Simulation summary

r²SCAN on HSE06 geometries predicts that C on O's site next to Sr on Zr's site in monoclinic ZrO2 (space group P21/c) (charge +1, spin 1/2, on the O site with 3 Zr at a mean 2.09 Å, about C1 symmetry, nucleus: Zr with 7 O at 2.02 to 2.42 Å and 1 C at 2.77 Å, 2.77 Å from the atom with the most spin) (remark: this charge is never the stable one; the isotropic part lacks core polarization; in a test radical the isotropic part was over 25% off the all-electron value) has a Zr-91 spin-dipolar hyperfine constant A_dip (A∥ = A_iso + 2A_dip) of -1.59 MHz.
DD-PBE0 on HSE06 geometries predicts that a pair made of a silicon atom occupying a hafnium lattice site and the oxygen self-interstitial in HfZrO4 (space group #7) (polar orthorhombic phase, Hf and Zr in alternate (001) planes, charge +1, spin 1/2, about C1 symmetry, nucleus: Zr with 7 O at 2.03 to 2.31 Å, 2.91 Å from the atom with the most spin) (remark: this charge is never the stable one; the isotropic part lacks core polarization) has a Zr-91 spin-dipolar hyperfine constant A_dip (A∥ = A_iso + 2A_dip) of -1.81 MHz.